formula, space group, theory, result
AlInTe3, Cc, "r2SCAN, of the electrons alone, at long wavelengths", refractive index 2.831; birefringence 0.130
CuMg2I2Br3, P21/m, r2SCAN meta-GGA, density 4.08 g/cm³; energy above competing phases 17 meV/atom; cohesive energy 2.96 eV/atom